Computed values

- nitrided SiO2 on Si0.75Ge0.25(110) strained to Si, O atom (bonded to 2 Si at 1.60 to 1.66 Å with an angle of 157°; 3.1 Å from the defect's centre; 0.7 Å into the amorphous SiO2 from the interface) at a Si dangling bond (backed by two Si and one Ge) (charge -1; 0.3 Å into the Si0.75Ge0.25 from the interface) in a stack: PBEsol ΔSCF on HSE06 geometries (remark: atoms' shifts narrowly missed their lab check; one small model of the interface) O 1s core-level shift (CLS) referenced to the same atom in the defect-free cell -0.48 eV, initial-state O 1s binding energy shift relative to the same atom in the defect-free structure -0.48 eV, final-state component of the O 1s CLS vs. the same atom in the defect-free cell 0.00 eV